{"compound": "Pd₃Ga₂Sn₂", "space_group": "Cm", "method": "PBE", "average first-shell bond length around the Pd site [Å]": 2.769}
{"compound": "SiGe", "space_group": "P3m1", "system": "-1% uniaxial strain along [0001]", "method": "PBEsol", "lowest optical phonon frequency at Γ (imaginary shown as negative) [cm⁻¹]": 60.60}